{"formula": "amorphous In-Ga-Zn-O (In:Ga:Zn = 1:4:1)", "case": "O atom (bonded to 1 In, 1 Ga and 1 Zn at 1.79 to 2.09 Å), non-defective cell, melt-quench realization 7", "xc": "r²SCAN", "remark": "such values missed their lab check; a learned potential made the glass", "C_Q(¹⁷O) [MHz]": -4.94, "EFG asymmetry parameter η": 0.82}
{"formula": "reactant complex of the gas-phase abstraction Al(CH3CH(CH3)O)(CH3)2 + CF3 → Al(CH3CH(CH3)O)(CH2)(CH3) + CHF3", "case": "doublet state", "xc": "ωB97X-D3(BJ)", "S − S(separated reactants) at 298 K and 1 bar [J/(mol K)]": -160.0, "Al–C distance for the extra bond between the two reactants [Å]": 2.60, "Mayer bond order of the extra aluminum–carbon bond connecting the two reactant fragments": 0.17, "Σq_Hirshfeld (atoms of reactant 1) [e]": -0.14, "fragment spin population of reactant 1": 0.16}
{"formula": "lone B ad-atom on W(211)", "xc": "r2SCAN+rVV10", "remark": "this method missed its lab check on barriers; the saddle lies beneath the surface; the program warned about an electronic state; the slab's magnetism may be an artefact", "Ed (hopping, second easiest direction) [eV]": 1.660}
{"formula": "aqueous reaction HOOCCOOH + Ge(OH)3(OGe(OH)3) → Ge(OH)3(OC(O)(C(O)(OH))) + Ge(OH)4", "case": "pure water as a continuum only, non-dissociated solutes at 1 mol/L", "xc": "r2SCAN-D4/SMD//B3LYP-D4", "remark": "checked against only a few measurements", "ΔG at 25 °C [kJ/mol]": 2.7}
{"formula": "Sc/F co-doped Hf0.5Zr0.5O2 (antipolar o-phase, Pbca, 3.12% Sc on cation sites, 1.56% F on anion sites)", "case": "zero stress, one Zr16Hf15ScO63F special quasirandom structure (SQS)", "xc": "LDA", "remark": "not checked against measurements", "pseudocubic short-axis length [Å]": 4.968, "intermediate pseudo-cubic cell parameter [Å]": 5.019, "long-axis lattice parameter of the pseudocubic cell [Å]": 5.192}
{"formula": "reaction Hf(CH3O)(MeCp)(CH3)* → Hf(MeCp)(CH3)* + CH3O* on Hf/N-terminated HfN(100)", "xc": "rev-vdW-DF2", "remark": "this method missed its lab check", "energy barrier for the surface reaction from the adsorbed initial state [eV]": 1.20}
{"formula": "NbF5···PH3 precursor complex on the gas-phase protolysis pathway to Nb(PH2)F4 + HF", "case": "in the singlet electronic state", "xc": "r2SCAN-D4//ωB97X-D3(BJ)", "remark": "not checked against measurements", "enthalpy change from the free reactants at 298 K [kJ/mol]": -47.2}
{"formula": "reactant complex of the gas-phase protolysis ScCp2Cl + HCl → ScCpCl2 + CpH", "case": "in the singlet electronic state", "xc": "ωB97M-V//ωB97X-D3(BJ)", "remark": "not checked against measurements", "enthalpy change from the free reactants at 298 K [kJ/mol]": -39.1}
{"formula": "HO2⁻-mediated cleavage of the Si-N bond of the silicon nitride cluster model Si(NH2)2(OH)-NH2 in water, the O-O bond of HO2⁻ staying intact", "case": "1 M etchant, 3 more waters treated explicitly, associative channel", "xc": "ωB97M-V/C-PCM//B3LYP-D4", "remark": "this method missed its lab check; ωB97M-V's Si-N barriers are far below those from measured etch rates", "Gibbs energy of activation at 25 °C taken as the largest increase from the reactants or any preceding minimum [kJ/mol]": 40.6, "log10 k (Eyring, per bond, k in s⁻¹, 25 °C, 1 M etchant)": 5.7}
{"formula": "pristine Ag(111)", "case": "ordered monolayer of the carboxylic acid C8H8O2 (R-COOH → RCOO* + ½ H2, R = benzyl), surface density 3.97 molecules per nm², 2 in each cell", "xc": "r2SCAN+rVV10 on rev-vdW-DF2 geometries", "remark": "this kind of calculation missed its lab check; such changes were mostly too negative", "work function difference (coated minus uncoated) [eV]": -0.05}
{"formula": "O_i point defect near the interface of a-La2O3 on a-SiO2", "case": "interface 1, 4.4 Å inside the a-La2O3, the +2 charge state binding to 2 La and 1 Si, the -2 state to 2 La and 1 Si", "xc": "HISS", "remark": "one site in one model; a metastable level in HSE06; includes a wider rearrangement of the stack; the defect moves or rebonds away from this site; its depth differs with its charge; the same calculation in HSE06 missed its lab check", "thermodynamic charge-state transition energy (-1/-2) measured from the valence band top of amorphous La2O3 [eV]": 1.53}
{"formula": "Ge vacancy with added 2 H near the interface of pseudomorphic Si0.5Ge0.5 on Si(001)", "case": "z = 3.5 Å into Si0.5Ge0.5, with z = 0 at interface 1", "xc": "HSE", "remark": "one site in one model; a nearby site is lower; a lower state of another sort isn't counted; not checked against measurements", "binding energy of 2 H relative to free atoms (positive = bound), in charge state 0 before and after [eV]": 5.85, "binding energy of 2 H atoms with respect to free atoms, positive for bound, Fermi level at the Si0.5Ge0.5 valence-band edge [eV]": 5.85}
{"formula": "bare hexagonal La2O3(0001)", "case": "ordered monolayer of the phosphonic acid C12H27O3P (R-PO(OH)2 → RPO3H* + H*, R = dodecyl, H* on a surface anion), 4.99 molecules per nm², 2 per cell", "xc": "optB88-vdW on rev-vdW-DF2 geometries", "remark": "not checked against measurements; protons moved, so the layer isn't quite the equation's product; includes a rearrangement of the surface", "reaction energy per molecule relative to the uncoated surface and gas-phase molecules (negative = favorable) [eV]": -3.74}
{"formula": "amorphous gallium zinc oxide with an atomic Ga:Zn ratio of 1:2", "case": "Ga atom (neighbours O at 1.86, 1.88, 1.88 and 1.92 Å; nearest metal Zn at 2.80 Å; 4.9 Å from the defect) at an O vacancy holding one H (charge 0; as H on metal; the missing O was bonded to 3 Ga; nearest metals Ga at 1.7 Å, Ga at 1.9 Å, Ga at 2.3 Å, Zn at 3.4 Å and Zn at 3.7 Å)", "xc": "r²SCAN", "remark": "not checked against measurements; a learned potential made the glass; it may ionize in a larger cell; this method's Ga and In couplings were 30 to 70% too small in two measured radicals; the isotropic part lacks core polarization; this form is never the stable one in HSE06", "⁶⁹Ga isotropic hyperfine coupling constant [MHz]": 193, "smallest-magnitude principal value of the ⁶⁹Ga hyperfine tensor [MHz]": 189, "intermediate-magnitude ⁶⁹Ga A-tensor principal component [MHz]": 190, "⁶⁹Ga HFC tensor principal value of greatest magnitude [MHz]": 201}
{"formula": "Al(N,N'-dimethylacetamidinate)Cl2 fragment on Al/Ru-terminated RuAl(110)", "case": "Me-amd: N,N'-dimethylacetamidinate", "xc": "r2SCAN+rVV10//rev-vdW-DF2", "remark": "the same calculation in rev-vdW-DF2 missed its lab check; the slab's lower magnetic state isn't used", "E_ads (negative if bound) [eV]": -2.48, "formation energy relative to Al(s), CH4(g), NH3(g), HCl(g) and H2(g) [eV]": -1.08}
{"formula": "pristine Ta(110)", "case": "ordered monolayer of the alcohol C12H26O (R-OH → RO* + ½ H2, R = dodecyl), surface density 3.72 molecules per nm², 2 in each cell", "xc": "rev-vdW-DF2", "remark": "not checked against measurements", "reaction energy per molecule relative to the uncoated surface and gas-phase molecules (negative = favorable) [eV]": -3.16, "ΔE_rxn per unit area (vs uncoated surface + gas, negative if exothermic) [eV/nm²]": -11.8, "work function of the unfunctionalized surface [eV]": 5.02}